Simulation summary

According to HSE06 ΔSCF on r2SCAN+rVV10 geometries, a surface O atom (bonded to H and 2 Zr; donating an H bond to Cl; 0.3 Å below the adsorbate-free surface's top heavy atom) beside intact adsorbed BCl3 on hydroxylated monoclinic ZrO2(-111), with 4.5 bridging OH per nm² (coverage 0.75 per nm²) (remark: its lab check passed, but had no case like this; a bond of the surface opens) has a BE(O 1s) relative to E_vac of the surface prior to adsorption (single-line experimental calibration) of 535.58 eV and an O 1s chemical shift referenced to the substrate's own O 1s line of 0.94 eV.

At the r2SCAN ΔSCF on r2SCAN+rVV10 geometries level, a surface F atom (bonded to 3 Hf; 3.6 Å below the adsorbate-free surface's top heavy atom; one of 2 alike) beside intact adsorbed InMe3 on monoclinic HfO2 (-111) surface after fluorination (18.3 × 10¹⁴ F atoms/cm²) (surface coverage 0.76 nm⁻²) (remark: its lab check passed, but had no case like this; the surface is metastable, as it has a lower form; partly dissociated, with a bond stretched by over 18%; at best metastable, as a reacted form is lower; a bond of the surface opens) shows a BE(F 1s) relative to E_vac of the surface prior to adsorption (single-line experimental calibration) of 692.82 eV.

At the CCSD(T)//ωB97X-D3(BJ) level, the gas-phase ligand exchange via proton transfer Ga(CH3)3 + (CH3)2NNH2 → Ga(CH3N(CH3)NH)(CH3)2 + CH4 (remark: the same calculation in ωB97M-V missed its lab check on activation energies; its basis overbinds saddles with such heavy atoms, so the barrier is probably too low) shows a Δ‡H at 298 K (singlet PES, referenced to separated reactants) of 53.3 kJ/mol.

At the RPBE on r2SCAN geometries level, vacancy-assisted yttrium migration in hafnium nitride in Fm-3m (on the Hf sublattice, in a pair with one Hf vacancy) (remark: the same calculation in r2SCAN missed its lab check) shows an extrinsic diffusion activation energy (fixed vacancy concentration) of 4.32 eV.

According to TASK on r2SCAN geometries, Si-doped MgZnO2 (Pmc2₁) with 3.12% of the Mg sites replaced by Si (6.6×10²⁰ cm⁻³) (ordered alloy, periodically repeated neutral dopants, lattice constants fixed at the undoped r2SCAN values, no SOC) (remark: the same calculation in HSE06 missed its lab check) has a computed carrier-induced bandgap shift at matched electron density (undoped host, uniform neutralising background) of -0.094 eV, an optical bandgap increase of the undoped host with as many excess electrons in a homogeneous neutralizing background of 0.950 eV, an electron optical effective mass (undoped host, same electron concentration, jellium background) of 0.511 m0 and an unscreened plasma energy ħω_p of the undoped host at the same electron density in jellium of 1.89 eV.

At the rev-vdW-DF2 with HSE06 band edges level, tungsten substituting for germanium in tetragonal germanium dioxide (chemical potentials referenced to the elemental phases) (remark: not checked against measurements) shows a defect formation energy E^f for a mid-gap Fermi level of -1.05 eV and an equilibrium charge state for a mid-gap Fermi level of 2 e.

According to RPBE//rev-vdW-DF2, the reaction Cu(Me-amd)* + H* → Cu* + HMe-amd* on Al/Cu-terminated θ-CuAl2(101) (HMe-amd: N,N'-dimethylacetamidine, Me-amd: N,N'-dimethylacetamidinate) has a reaction barrier referenced to the separately adsorbed reactants of 1.28 eV.

At the ωB97X-D3(BJ) level, gaseous Al(OH)2F shows a μ of 1.92 D.

According to r2SCAN, Pt at the coincidence interface of Ru(0001) with bcc Ta(110) (one solute atom per 0.76 nm², matched at 6:5 surface cells, rotated by 19.5°, Ta strained by 0.2% and -1.8%) (remark: this method missed its lab check; an idealized interface, with no sites tried inside the Ta; the conductor would break within itself first) has a free-surface minus interface segregation energy per solute atom (Rice-Wang, negative = embrittling), with the solute on the Ru fracture surface of -0.21 eV and a segregation-induced change in ideal work of fracture per unit area, solute ending up on the Ru fracture surface of -0.04 J/m2.

At the PBEsol + non-self-consistent spin-orbit coupling on rescaled r2SCAN geometries level, a free-standing 1.14 nm thick (110) film of WSi2 in I4/mmm (5 atomic layers, with 5.6 Cl atoms/nm² adsorbed in an ordered layer on the top face, 300 K, current along [1-1-1]) (remark: not checked against measurements) shows a ballistic conductance per unit width at E − E_F = -0.2 eV of 6.09 G₀/nm, a ballistic conductance per unit width at E − E_F = -0.1 eV of 6.28 G₀/nm, a ballistic conductance per unit width at E − E_F = +0.1 eV of 5.69 G₀/nm and a ballistic conductance per unit width at E − E_F = +0.2 eV of 5.57 G₀/nm.

According to r2SCAN+rVV10 + harmonic transition-state theory on rescaled r2SCAN geometries and vibrations, O migration by the interstitial mechanism in Ti2AlN in P63/mmc (in the fastest direction, within the (001) plane) (remark: not checked against measurements; one saddle of the network is mostly a move of host atoms, with an assumed prefactor) has a log10 of the diffusion coefficient in m²/s at 100 °C of -28.9, a log10 of the diffusion coefficient in m²/s at 400 °C of -18.6, a log10 of the diffusion coefficient in m²/s at 800 °C of -13.8, an apparent activation energy of the diffusion coefficient at 400 °C of 1.72 eV and a log10 of the diffusion pre-exponential factor D_0 (m²/s) at 400 °C of -5.8.

According to ωB97X-D3(BJ), the transition state of the gas-phase protolysis Pt(MeCp)(CH3)2(NH2) + NH3 → Pt(MeCp)(CH3)(NH2)2 + CH4 (via the spin-singlet route) has a d(H–C) of the forming bond of 1.35 angstrom and a Mayer bond order of the forming H-C bond of 0.53.

At the HSE06 ΔSCF on r2SCAN+rVV10 geometries level, an F atom (bonded to Cl) of intact adsorbed ClF3 on OH-terminated anatase TiO2(001) (4.7 terminal OH nm⁻²) (surface coverage 0.78 nm⁻²) (remark: its lab check passed, but had no case like this; the real surface's full reconstruction is left out; partly dissociated, with a bond stretched by over 18%; less sure, as electrons probably drifted into a level that the hole pulls down) shows a BE(F 1s) relative to E_vac of the surface prior to adsorption (single-line experimental calibration) of 689.47 eV.

At the r2SCAN level, the nickel interstitial in wurtzite zinc oxide in P6_3mc (in the energetically most favorable arrangement on its migration route) (remark: a rival form or path lies close; the supercell may bias an open shell's anisotropy; not checked against measurements) shows a lowest principal value of the defect elastic dipole, q = +2, Fermi energy at the valence-band maximum (expansion positive) of 8.2 eV, an intermediate principal double-force moment of the defect (elastic dipole, positive = expansive), charge +2, Fermi level at the top of the valence band of 13.1 eV and a P_max(q = +2, E_F = E_VBM), largest eigenvalue of the elastic dipole tensor (positive = expansion) of 13.1 eV.

According to B2GP-PLYP-D3(BJ)//ωB97X-D3(BJ), the gas-phase dissociative ionization e⁻ + SeMe(OtBu) → SeMe⁺ + OtBu + 2 e⁻ (remark: not checked against measurements) has a thermodynamic threshold (T = 0 K) of 11.13 eV.

According to PBEsol, the band of the bend of OH bonded to Si (mixed with the Si-O stretch of OH bonded to Si; bend of CH bonded to two C and Hf; one mode per cell) at the reacting site after the step O-H* + HfCp2Me2 → O-Hf(C5H5)2Me* + CH4 on α-cristobalite SiO2(101) with 4.9 single silanols per nm² (1.6 nm² cell) (remark: such values missed their lab check in r2SCAN+rVV10; the product may have lower forms) has a harmonic normal-mode frequency of 908 cm⁻¹.

According to harmonic transition-state theory on RPBE//rev-vdW-DF2, SiH2Cl2* ⟶ SiHCl2* + H* on a 6.3 nm⁻² Cl-precovered, Si-terminated PtSi(011) surface (b < a < c) (1.58 nm² of surface per periodic cell) (remark: the surface itself rearranges) has a log10 of the reverse rate constant in s⁻¹ at 300 °C, per site at unit coverages of 7.5 and a log10(s_r) at 300 °C, with s_r the reactive sticking coefficient without blocking by the layer of -22.5.

At the r2SCAN ΔSCF on r2SCAN+rVV10 geometries level, a surface N atom (bonded to 2 Si, and to Si of the adsorbate; 0.1 Å below the adsorbate-free surface's top heavy atom) beside reacted SiH(NMe2)3 (split into C6H18N3Si (on N and Si) and H (on N)) on clean β-Si3N4(0001) slab (surface coverage 0.67 nm⁻²) (remark: its lab check passed, but had no case like this; the surface is metastable, as it has a lower form; other products may be lower) shows a BE(N 1s) relative to E_vac of the surface prior to adsorption (single-line experimental calibration) of 403.18 eV, a N 1s chemical shift referenced to the substrate's own N 1s line of 0.54 eV, a ΔBE_initial(N 1s) vs. substrate peak of 0.65 eV and a final-state (screening) contribution to the N 1s binding energy shift from the substrate line of -0.11 eV.

At the DD-PBE0 on HSE06 geometries level, magnesium substituting for zinc adjacent to lithium substituting for zinc in IGZO in P2/m (Ga and Zn ordered in rows, charge +1, spin 1, about Cs symmetry, nucleus: O with 1 Ga at 1.92 Å, 1 Li at 1.99 Å and 1 Zn at 2.04 Å, with the most spin, mean of 2 alike) shows a ¹⁷O Fermi contact term of -25.0 MHz, an A_dip(¹⁷O) (A∥ = A_iso + 2A_dip) of -63.7 MHz, an eQV_zz/h at the ¹⁷O nucleus of -13.8 MHz and a N↑ − N↓ in the atom's Voronoi cell of 0.845 electrons.

According to transition-state theory on PBE0-D3(BJ) on r2SCAN+rVV10 geometries, one triplet O2 molecule in Y2O3 with an amorphous structure (remark: not checked against measurements; a learned potential made the glass; the search can miss sites where the gas takes an electron or reacts; for the intact gas, which may also react with the glass; may be too low, as a cell with no path isn't counted; uncertain by an order of magnitude or more; a real film may be far more permeable; in some cells the gas reacts beyond the saddle, or the gas is partly an ion, which semilocal DFT favours, or some of the gas's spin passes to the glass, or a lower path may be missing, or the top is approximate, as no saddle converged, or counted from a lower form of the glass, or one of the path's saddles is unconfirmed, so the barrier may be too low, or the barrier is only a lower bound for its path) has a lg P at 25 °C (permeability P in mol/(m·s·Pa), dilute permeant, median over 3 cells) of -67.4, a lg P at 200 °C (permeability P in mol/(m·s·Pa), dilute permeant, median over 3 cells) of -48.4 and a lg P at 400 °C (permeability P in mol/(m·s·Pa), dilute permeant, median over 3 cells) of -38.8.

According to LAK on r2SCAN geometries, an O atom (bonded to 1 In, 1 Ga and 1 Zn; 2.88 Å from the defect) at interstitial H (charge -1; as H on metal; nearest metals In at 1.8 Å, In at 2.2 Å, Zn at 2.8 Å, In at 3.2 Å and Ga at 3.4 Å) in a-In–Ga–Zn–O with cation ratio In:Ga:Zn = 3:2:1 (remark: such values missed their lab check; a learned potential made the glass; usually not the lowest form at this charge) has a ¹⁷O C_Q of 3.50 MHz.

At the HSE06 level, the copper interstitial adjacent to zinc substituting for aluminum in corundum (alumina) (charge +1, spin 1/2, about C1 symmetry, nucleus: Al with 6 O at 1.83 to 1.97 Å and 1 Cu at 2.28 Å, 2.28 Å from the atom with the most spin) shows a ²⁷Al C_Q of -1.89 MHz, a η of 0.13, a N↑ − N↓ in the atom's Voronoi cell of -0.003 electrons, a net s-electron spin within the atom's projector augmented-wave sphere of -0.001 electrons, a net p-electron spin within the atom's projector augmented-wave sphere of -0.001 electrons and a d contribution to the site's PAW-sphere spin magnetisation of -0.001 electrons.

At the rev-vdW-DF2 level, an ordered monolayer of the thiol C6H5F9S (R-SH → RS* + ½ H2, R = 1H,1H,2H,2H-perfluorohexyl) on adsorbate-free Ru(0001) surface (remark: this kind of calculation missed its lab check) shows a packing density with the lowest energy per molecule among 2.27, 2.65 and 3.17 of 2.65 molecules/nm².

According to ωB97M-V/SMD//B3LYP-D4 with no outer waters, the aqueous conversion of [Co(C6H18N4)(H2O)2]²⁺ (octahedral, quartet, ligand bound by 4 amine N) to [Co(C6H18N4)(H2O)]²⁺ (square pyramidal, doublet, ligand bound by 4 amine N) (balanced by liquid water; ligand, in any protonation state: triethylenetetramine) (remark: not checked against measurements) has a Gibbs energy change under standard-state conditions at 25 °C of 20.0 kJ/mol.

According to DD-PBE0 on HSE06 geometries, interstitial nitrogen adjacent to manganese substituting for gallium in wurtzite gallium nitride in P6_3mc (charge 0, spin 5/2, about C1 symmetry, nucleus: Ga with 4 N at 1.91 to 1.96 Å, 3.38 Å from the atom with the most spin) (remark: a state with opposed spins is lower; not HSE06's ground state; the isotropic part lacks core polarization) has an isotropic hyperfine parameter a(⁶⁹Ga) of 35.7 MHz and a ⁶⁹Ga anisotropic hyperfine parameter b (A∥ = a + 2b) of 4.73 MHz.

At the HSE06 level, aluminum substituting for tin adjacent to aluminum substituting for tin in cassiterite (tin dioxide) (charge 0, spin 1, about C1 symmetry, nucleus: Sn with 6 O at 2.05 to 2.21 Å, 2.21 Å from the atom with the most spin) (remark: the isotropic part lacks core polarization) shows a principal ¹¹⁹Sn hyperfine coupling constant of smallest magnitude of 72.6 MHz, an intermediate-magnitude principal value of the ¹¹⁹Sn hyperfine tensor of 74.5 MHz and a largest-magnitude principal value of the ¹¹⁹Sn hyperfine tensor of 85.2 MHz.

At the r2SCAN level, Pb on Ti's site at the I2 stacking fault on (0001) in Ti in P63/mmc (remark: this method missed its lab check; this method probably overstates the magnetism) shows a change in fault energy per 1% of sites, estimated for a dilute random solid solution of -38.8 mJ/m².

At the r2SCAN level, the oxygen vacancy adjacent to magnesium substituting for hafnium in HZO in Pc (O site, 2 Hf + 2 Zr neighbours at a mean 2.19 Å, net moment 1 μB at charge -1 and 0 μB at charge -2, metastable form at charge -1) (remark: such energies were too low in their lab check) shows a vertical emission energy for radiative electron capture at charge state -1 of 0.10 eV and a vertical photoionisation energy for electron release from charge state -2 of 1.75 eV.

According to HISS, a vacant O site with NH introduced, near the interface of amorphous HfO2 on amorphous In2O3 (distance from interface 1 into the amorphous HfO2: 2.0 Å) (remark: one site in one model; a metastable level in HSE06; the passivant doesn't stay bonded at the defect; the defect moves or rebonds away from this site; a nearby site is lower; a lower state of another sort isn't counted; includes a wider rearrangement of the stack; the same calculation in HSE06 missed its lab check) has a (+6/+5) charge transition level above the VBM of amorphous In2O3 of 2.13 eV.

At the rev-vdW-DF2 level, Zn impurity at the coincidence-matched Ru(0001)/bilayer-graphene heterointerface (solute density one per 0.82 nm², 13:16 coincidence cell, 13.9° rotation, graphene strained by -1% and -1%) (remark: not checked against measurements; an idealized interface, with no sites tried inside the graphene) shows a minimum segregation energy over all sites, relative to a substitutional site in bulk Ru (negative if bound) of -1.23 eV.

At the PBEsol on r2SCAN geometries level, Zn migration by the interstitial mechanism in HfB2 in P6/mmm (remark: not checked against measurements; a lower path may be missing) shows a migration energy along [001] of 3.31 eV, an upper bound on the migration barrier for three-dimensional diffusion of 3.32 eV and a migration barrier for purely interstitial diffusion, without occupying a host lattice site of 0.23 eV.

According to PBEsol on r2SCAN geometries, In dissolved in trinickel silicide in Pm-3m (element-rich limits at μ_i = μ_i(pure element) or where a vacancy formation energy reaches zero, other compounds neglected) (remark: not checked against measurements; a lower, disordered structure isn't counted; this route is in doubt) has a Ni-rich equilibrium activation enthalpy of interstitial diffusion, with its most stable site as the zero of energy of 7.07 eV and a Si-rich equilibrium activation enthalpy of interstitial diffusion, with its most stable site as the zero of energy of 5.94 eV.